Calculated properties

1. gas-phase reaction Fe(C6H6)(dmbd) → Fe(C6H6) + dmbd, dmbd: 2,3-dimethylbutadiene: a collision-limit estimate on r²SCAN-D4//PBE0-D3(BJ) (remark: not checked against measurements; the functionals disagree widely) maximum possible log10 k∞ at 200 °C, k∞ in s⁻¹ -10.0, maximum possible log10 k∞ at 300 °C, k∞ in s⁻¹ -4.8, maximum possible log10 k∞ at 400 °C, k∞ in s⁻¹ -1.1
2. bare TiN(100) surface, MoO2Br2 adsorbed on a full inhibitor layer of acetic acid (bound by AcOH → C2H3O2* + ½ H2; 5.6 per nm²), 1.78 nm² cell: transition-state theory on optB88-vdW//r²SCAN+rVV10 (remark: not checked against measurements; the adsorbed precursor is ionized, so this holds only at about one per cell; with estimated vibrations) molecular desorption activation energy from the local Arrhenius slope at 400 °C 0.70 eV, log10 k_des (k_des in s⁻¹) for desorption of the intact molecule at 250 °C 10.2, log10 k_des (k_des in s⁻¹) for desorption of the intact molecule at 400 °C 11.7, log10 k_des (k_des in s⁻¹) for desorption of the intact molecule at 550 °C 12.7